DFT results

octafluorocyclobutane adsorbed on bare cubic TaN(100), distorted, coverage 0.65 per nm², reacted: split into C4F6 (on Ta) and 2 × F (on Ta), 2 C-F bonds opened
functional: vdW-DF2
remark: the thin slab distorts; the surface is metastable, as it has a lower form
shortest adsorbate–surface F–Ta distance: 1.96 angstrom